compound & space group & case & method & result \\
\hline
GaIn$_2$Sr$_4$ & - & (10$\bar{1}$1)-oriented film, with a thickness of about 14 Å, orientation given in the ordered crystal's own axes & BEEF-vdW & electronic DOS in a window of about ±0.2 eV centered on the Fermi energy 0.985 states/eV per atom \\
Y$_2$MgSe$_3$ & I4/mmm, tetragonal & (001) facet, film 8.6 angstroms in thickness & LDA & electronic DOS in a window of about ±0.2 eV centered on the Fermi energy 0.521 states/eV per atom \\
AgPdPtB & R3m, rhombohedral & - & BLYP & electronic DOS in a window of about ±0.2 eV centered on the Fermi energy 0.222 states/eV per atom; Fermi velocity averaged over the Fermi surface 7.451 10⁵ m/s \\
Ir$_4$Ru & I4/m, tetragonal & (100) facet, film 6.0 angstroms in thickness & HSE & electronic DOS in a window of about ±0.2 eV centered on the Fermi energy 0.990 states/eV per atom \\